gaseous Al(CF3)Cl2⁻, doublet, anion of: dichloro(trifluoromethyl)aluminium by ωB97X-D3(BJ) -> net atomic charge of aluminum in the Hirshfeld scheme 0.11 e, Hirshfeld charge on the CF₃ group -0.42 e, partial charge per Cl atom (Hirshfeld) -0.35 e, Al Hirshfeld spin population 0.76, Hirshfeld ρ_spin(CF3) 0.09, Hirshfeld spin on each Cl 0.07
gas-phase dissociation BMe2Cl⁻ → BMeCl⁻ + CH3 by ωB97M-V//ωB97X-D3(BJ) (remark: not checked against measurements; the ion is at best metastable) -> D(0 K) 3.39 eV
gas-phase electron-impact dissociative ionization InH3(CO) + e⁻ → H⁺ + InH2(CO) + 2e⁻ by B2GP-PLYP-D3(BJ)//ωB97X-D3(BJ) (remark: not checked against measurements) -> minimum energy thermochemically required for the reaction at 0 K 16.57 eV
wurtzite GaN in #186, Rh(i), ground-state configuration in each charge state by DD-r²SCAN (remark: not checked against measurements) -> lowest principal value of the force dipole tensor at defect charge q = -1, Fermi level at the top of the valence band (positive when it dilates the crystal) 23.6 eV, elastic dipole P_mid (intermediate eigenvalue, positive for outward expansion of the crystal), charge -1, E_F = VBM 26.0 eV, elastic dipole tensor, max. principal value (q = -1, E_F at VBM, > 0 for expansion) 34.2 eV
4H-SiC in P63mc, Ni on C's site, 4H polytype, quasi-cubic (k) C site, neutral by HSE06 (remark: from a small supercell, whose images affect the defect strongly) -> on-site force constant of Ni along the softest direction 12.7 eV/Å², intermediate principal value of the onsite force-constant tensor Φ_ii of the nickel atom 18.4 eV/Å², on-site spring constant k_max of nickel in the direction of greatest stiffness 33.2 eV/Å²
an isolated pair of neutral Ar and Zn atoms, lowest electronic state found, head-on collision, by centre-of-mass energy by scalar-relativistic r²SCAN (remark: not checked against measurements) -> closest-approach distance at 1000 eV 0.507 Å, closest-approach distance at 3000 eV 0.3369 Å
Si0.5Ge0.5(100)-(2×1) slab whose dimer atoms each carry one H, O atom (in O2; bonded to O, and to Ge of the surface) of reacted O3 (split into O (on Si) and O2 (on Ge and Si)), adsorbed at an areal density of 0.82/nm² by PBEsol ΔSCF on r²SCAN+rVV10 geometries (remark: not checked against measurements; one random arrangement of the alloy; other products may be lower; less sure, as electrons probably drifted into a level that the hole pulls down) -> O 1s XPS chemical shift referenced to the O-bonded O atom of gas-phase O3 -5.01 eV
substrate-free (010) film of beta-Ga2O3 (C2/m) made up of 10 cationic layers, clean surfaces, biaxial strain ε = -2%, indices of the 12.2 × 3.0 × 5.8 Å bulk cell by r²SCAN+rVV10 (remark: not checked against measurements) -> γ_surf (mean of both faces, relative to the equally strained crystal) 2.00 J/m^2, energy relative to the bulk β (C2/m) phase without strain 437.9 meV per cation, energy of the equally strained crystal that it was cut from relative to the bulk β (C2/m) phase without strain 23.4 meV per cation, magnitude of the vacuum potential step across the slab 0.00 eV
Si(111) whose top-layer Si atoms each carry one H, etch step (*Si)SiF3 + H2O(g) → *SiH + SiF3(OH)(g) (H2O breaking the last Si-Si back bond), lateral cell area of 1.15 nm² by r²SCAN+rVV10 -> zero-point vibrational energy correction to the barrier from the adsorbed state -0.11 eV, ZPE correction to the transition-state energy (vs. separated reactants) -0.06 eV, change in zero-point energy on adsorption, before reaction 0.05 eV, zero-point correction to ΔE_r, non-interacting reactants to non-interacting products -0.01 eV
CCC(a) → C2(a) + C(a), Al3Sc(111), Al/Sc termination by harmonic transition-state theory on rev-vdW-DF2 (remark: this method missed its lab check on barriers) -> lg(k_fwd/s⁻¹) at 200 °C 2.3, lg(k_fwd/s⁻¹) at 300 °C 4.2, lg(k_fwd/s⁻¹) at 400 °C 5.6
diamond-cubic Ge in #227, (B(Ge)–O(i)) defect complex, ground-state configuration in each charge state by DD-r²SCAN -> lowest principal value of the force dipole tensor at defect charge q = -1, Fermi level at the top of the valence band (positive when it dilates the crystal) -6.2 eV, elastic dipole P_mid (intermediate eigenvalue, positive for outward expansion of the crystal), charge -1, E_F = VBM -6.1 eV, elastic dipole tensor, max. principal value (q = -1, E_F at VBM, > 0 for expansion) 6.8 eV
amorphous Si36O75H6 cell representing SiO2 with one OH per six silicon atoms, one Kr atom, bottleneck in one amorphous cell, ringed by 10 Si and 10 O atoms, centred 0.55 Å from the closest atom of the unperturbed matrix, shortest contact d(Kr–H) = 2.52 Å, at the TS by r²SCAN+rVV10 (remark: the glass is a bond-switching model) -> largest harmonic wavenumber of the guest species with the host immobilized 170 cm-1, 2nd highest harmonic eigenfrequency of the guest with the glass immobilised 110 cm-1
aqueous-phase scission of the indium–arsenic bond in In(OH)2(H2O)-AsH2 (a molecular model for InAs) by H2SO4, 3 extra explicit H2O, [preassociated etchant] = 1 M, via initial coordination of the entering group to the metal by ωB97M-V/SMD//B3LYP-D4 (remark: this method missed its lab check; includes the metal's uptake of water; the metal may hold too few waters) -> free energy of the pre-reaction complex with respect to the isolated reactants at 25 °C -89.3 kJ mol⁻¹, ΔG of the first intermediate (bond unbroken, new non-aqua ligand on the metal) vs. separated reactants at 25 °C -99.2 kJ mol⁻¹, G(TS2, 2 H transfers) − G(separated reactants) at 25 °C -4.6 kJ mol⁻¹, ΔG(separated reactants → Int2) at 25 °C, with the bond still intact and a new ligand other than water on the metal -61.8 kJ mol⁻¹, relative Gibbs energy of the third transition state (In-O bond formation, 25 °C, separated reactants = 0) -49.6 kJ mol⁻¹, Gibbs free energy at 25 °C of the 3rd intermediate (bond uncleaved, newly coordinated non-aqua ligand on the metal) minus that of the isolated reactants -56.3 kJ mol⁻¹
amorphous InGaZnO4 of low density (4.75 g/cm³), O atom (bonded to 1 In and 2 Ga at 1.83 to 2.19 Å), defect-free, quenched sample 4 by r2SCAN (remark: such values missed their lab check; a learned potential made the glass) -> ¹⁷O QCC (C_Q) -5.38 MHz, electric-field-gradient (EFG) asymmetry η 0.74
monoclinic ZrO2 in P21/c, Cu on Zr's site, charge 0, spin 1/2, about C1 symmetry, nucleus: O with 3 Zr at 2.07 to 2.18 Å, 2.67 Å from the atom with the most spin by PBEsol on HSE06 geometries -> isotropic ¹⁷O HFCC -3.98 MHz, uniaxial hyperfine constant b of the oxygen-17 nucleus (A∥ = a + 2b) -7.19 MHz, ¹⁷O quadrupole coupling constant 0.95 MHz, Voronoi spin population of the atom 0.045 electrons
cubic Y2O3, H(i), charge +1, atom: Y with 6 O at 2.17 to 2.68 Å, 3.7 Å from the defect by PBEsol ΔSCF on r²SCAN geometries (remark: such values missed their lab check, which had only other elements) -> Y 3d core-level shift relative to the same site in the perfect crystal 0.52 eV, ΔE_B(Y 3d) relative to the perfect-crystal Y site average 0.49 eV